First-principles data

amorphous InGaZnO4, Zn atom (bonded to 5 O; 2.68 Å from the defect) at interstitial H (charge -1; as H on metal; nearest metals In at 2.1 Å, In at 2.1 Å, Zn at 2.7 Å, Ga at 2.7 Å and In at 2.7 Å) by r2SCAN (remark: such values missed their lab check; a learned potential made the glass; usually not the lowest form at this charge) → zinc-67 quadrupolar coupling C_Q -18.6 MHz, asymmetry parameter η of the electric field gradient tensor 0.14
α-Si$_{3}$N$_{4}$, P$_{i}$ center by HSE06 (remark: a lower state may be missing; the host's gap may be too narrow; this method missed its lab check) → (2+/3+) level relative to the valence band maximum 0.77 eV, (2+/3+) level's depth below the conduction band minimum 5.37 eV, (+/2+) level relative to the valence band maximum 1.82 eV, (+/2+) level's depth below the conduction band minimum 4.32 eV, (0/+) level relative to the valence band maximum 2.54 eV, (0/+) level's depth below the conduction band minimum 3.59 eV
diamond cubic Si (Fd-3m), interstitial Ta, net spin 1 μB at charge 0 and 0 μB at charge -1 by DD-r2SCAN → (-/0) level relative to the valence band maximum 0.94 eV, (-/0) level's depth below the conduction band minimum 0.21 eV [measured: Si (Fd-3m): defect level below the conduction band = 0.22 eV (for Ta, acceptor, probably interstitial)]
amorphous oxide with a metal composition of In:Ga:Zn = 1:3:6, O atom (bonded to 1 In, 1 Ga and 1 Zn; to 1 In and 2 Zn without the defect; 1.80 Å from the defect) at an O vacancy (charge +2; the missing O was bonded to 2 Ga and 1 Zn; nearest metals Ga at 1.8 Å, Zn at 2.0 Å, Ga at 2.7 Å, Zn at 3.0 Å and Zn at 3.5 Å) by r2SCAN (remark: such values missed their lab check; a learned potential made the glass; includes a lasting rearrangement of the glass) → ¹⁷O quadrupolar coupling constant C_Q 5.79 MHz, asymmetry parameter η of the electric field gradient tensor 0.66
the reaction cyclo[CH(SiI)CHCHCHCH]* → (Cp)* + SiI* on Ru/Si-terminated CsCl-type RuSi(110) by harmonic transition-state theory on RPBE//rev-vdW-DF2 → log10(k$_{1}$/s⁻¹), forward step, T = 200 °C 5.5, log10(k$_{1}$/s⁻¹), forward step, T = 300 °C 6.8, log10(k$_{1}$/s⁻¹), forward step, T = 400 °C 7.8, common logarithm of the rate constant of the back reaction in s⁻¹ per site, at 300 °C and unit coverages 9.5
Ru segregated to the coincidence interface between Mo(001) and TiN(001), area per solute 0.79 nm², supercell with 8:9 surface cells, rotation angle 45°, in-plane strains in TiN of -0.7% and -0.7% by r2SCAN (remark: not checked against measurements; an idealized interface, with no sites tried inside the TiN) → free-surface segregation energy of a substitutional solute in molybdenum, segregated to the Mo fracture surface (negative if bound) -1.05 eV
amorphous SiO$_{2}$ with 4.1 OH groups/nm², C atom (in C7H18NSi, which has no bond to the surface; bonded to 3 H and Si; one of 3 alike) of reacted trimethyl(pyrrolidino)silane (turned into C7H18NSi (with H from the slab, with no bond to the surface)), adsorbed at an areal density of 0.69/nm² by HSE06 ΔSCF on r2SCAN+rVV10 geometries (remark: its lab check passed, but had no case like this; one small patch, and a learned potential made the glass; the surface is metastable, as it has a lower form; other products may be lower) → C 1s XPS binding energy referred to the vacuum level of the surface before adsorption and calibrated to a single measured peak 290.47 eV
amorphous HfO$_{2}$ with 6.7 OH/nm², reaction Hf(NMe2)4 → HfC8H24N4(H)* (in which the surface's O-H bond parts, with what it took from the surface in brackets; Hf(NMe2)4 = tetrakis(dimethylamido)hafnium) at a full inhibitor layer of methanethiol (bound by MeSH + OH* → CH3S* + H2O; 3.3 per nm²), less one molecule per cell,, cell footprint 1.19 nm² by rev-vdW-DF2//r2SCAN+rVV10 (remark: not checked against measurements; one patch of a glass that a learned potential made) → ΔE$_{rxn}$ (separated reactants → adsorbed products) -1.70 eV